First-principles data

DFT-PBEsol predicts that niobium ruthenium silicide (NbRuSi2) (space group I-4m2, #119) has a density of states within about 0.2 eV of the Fermi energy of 0.791 states/eV per atom and a Fermi velocity averaged over the Fermi surface of 3.751 10⁵ m/s.